Crystal & Space group & Case & Theory & Remark & Photon energy at which absorption reaches 1 per μm [eV] \\
\hline
KPt$_2$S$_3$ & R$\bar{3}$m, no. 166 & gap: HSE06, wavelength: 1550, thickness: 500 & r2SCAN with independent particles and HSE06's gap, where absorption reaches 1 per μm & - & 2.11 \\
Ag$_2$BeSiTe$_4$ & I$\bar{4}$, no. 82 & gap: HSE06, wavelength: 589, thickness: 500 & r2SCAN with independent particles and HSE06's gap, where absorption reaches 1 per μm & by direct transitions alone, 0.39 eV above the indirect gap & 2.16 \\
SrCd$_3$O$_4$ & Cmmm, no. 65 & gap: HSE06, wavelength: 589, thickness: 500 & r2SCAN with independent particles and HSE06's gap, where absorption reaches 1 per μm & 0.81 eV above the gap & 2.30 \\
GaCrTeO$_6$ & P4$_2$nm, no. 102 & gap: HSE06, wavelength: 589, thickness: 500 & r2SCAN+U with independent particles and HSE06's gap, where absorption reaches 1 per μm & by direct transitions alone, 0.70 eV above the indirect gap & 4.27 \\
NiMnSc2O6 & P21/c & gap: own, wavelength: 413, thickness: 200 & r2SCAN+U with independent particles and r2SCAN+U's gap, where absorption reaches 1 per μm & by direct transitions alone, 0.19 eV above the indirect gap & 2.33 \\
Mg2GeSiN4 & Pc & - & r2SCAN+rVV10 with independent particles and HSE06's gap, where absorption reaches 1 per μm & by direct transitions alone, 0.26 eV above the indirect gap & 5.19 \\
Gd$_2$Mo$_4$O$_{15}$ & P2$_1$/c, no. 14 & gap: own, wavelength: 589, thickness: 30 & r2SCAN+U with independent particles and r2SCAN+U's gap, where absorption reaches 1 per μm & by direct transitions alone, 0.16 eV above the indirect gap & 3.62 \\
Ti2VO5 & C2/c & - & r2SCAN+U with independent particles and r2SCAN+U's gap, where absorption reaches 1 per μm & by direct transitions alone, 0.10 eV above the indirect gap & 0.70 \\
Ni$_2$InNbO$_6$ & R3, no. 146 & gap: HSE06, wavelength: 589, thickness: 500 & r2SCAN+U with independent particles and HSE06's gap, where absorption reaches 1 per μm & by direct transitions alone, 0.40 eV above the indirect gap & 4.31 \\
Ba$_2$SeO$_5$ & I4mm, no. 107 & - & r2SCAN with independent particles and HSE06's gap, where absorption reaches 1 per μm & 0.79 eV above the gap & 4.82 \\
Nd2CdO2Se2 & P42/nmc & - & r2SCAN with independent particles and HSE06's gap, where absorption reaches 1 per μm & - & 3.07 \\
InSb$_3$S$_6$ & Cmc2$_1$, no. 36 & - & r2SCAN+rVV10 with independent particles and HSE06's gap, where absorption reaches 1 per μm & - & 2.05 \\
Mg$_3$Te$_2$Se & Cc, no. 9 & - & r2SCAN with independent particles and HSE06's gap, where absorption reaches 1 per μm & - & 3.29 \\
Na$_3$Mg$_2$SbS$_6$ & C2/m, no. 12 & gap: HSE06, wavelength: 225, thickness: 500 & r2SCAN with independent particles and HSE06's gap, where absorption reaches 1 per μm & by direct transitions alone, 0.24 eV above the indirect gap & 2.35 \\
R-phase BiFeO$_3$ & - & gap: own, wavelength: 193, thickness: 500 & r2SCAN+U with independent particles and r2SCAN+U's gap, where absorption reaches 1 per μm & by direct transitions alone, 0.13 eV above the indirect gap & 2.71 \\
MgNi4O8 & R-3m & gap: own, wavelength: 589, thickness: 500 & r2SCAN+U with independent particles and r2SCAN+U's gap, where absorption reaches 1 per μm & 0.75 eV above the gap & 1.53 \\
MgAl$_2$O$_4$ spinel & - & gap: HSE06, wavelength: 589, thickness: 500 & r2SCAN with independent particles and HSE06's gap, where absorption reaches 1 per μm & - & 7.39 \\
InSiTe3 & P-31m & - & r2SCAN with independent particles and HSE06's gap, where absorption reaches 1 per μm & by direct transitions alone, 0.71 eV above the indirect gap & 1.50 \\
Rb$_3$Nb(O$_2$)$_4$ & I$\bar{4}$2m, no. 121 & gap: HSE06, wavelength: 589, thickness: 500 & r2SCAN with independent particles and HSE06's gap, where absorption reaches 1 per μm & by direct transitions alone, 0.23 eV above the indirect gap & 4.89 \\
zinc-blende CdSe & F$\bar{4}$3m, no. 216 & gap: G0W0, wavelength: 589, thickness: 50 & r2SCAN with independent particles and G0W0's gap, where absorption reaches 1 per μm & - & 1.75 \\
A-site-ordered perovskite SrCu$_3$Sn$_4$O$_{12}$ & - & - & r2SCAN+U with independent particles and r2SCAN+U's gap, where absorption reaches 1 per μm & 0.82 eV above the gap & 2.96 \\
orthorhombic BaZn$_2$As$_2$ & - & - & r2SCAN+rVV10 with independent particles and HSE06's gap, where absorption reaches 1 per μm & 0.72 eV above the gap & 1.45 \\
KYGeS4 & P21 & - & r2SCAN with independent particles and HSE06's gap, where absorption reaches 1 per μm & by direct transitions alone, 0.17 eV above the indirect gap & 3.68 \\
Tl4As2S5 & Cm & - & r2SCAN with independent particles and HSE06's gap, where absorption reaches 1 per μm & by direct transitions alone, 0.43 eV above the indirect gap & 1.84 \\